First-principles data

At the PET-OMat-S (machine-learned potential) level, MgCd5Se2Te4 (space group P3m1) shows a lowest q = 0 optical phonon frequency ν_opt (minus sign if imaginary) of 18.66 1/cm, an average lattice thermal conductivity at 300 K of 3.179 W/m-K, an in-plane (⊥ c) lattice thermal conductivity at 300 K of 3.284 W/m-K, a c-axis lattice thermal conductivity at 300 K of 2.969 W/m-K and a lattice thermal conductivity (κxx + κyy + κzz)/3 at 300 K with one isotope per element of 3.225 W/m-K.

According to r²SCAN, YAgAl (space group P-6m2) has a V/N of 21.6 Å^3/atom.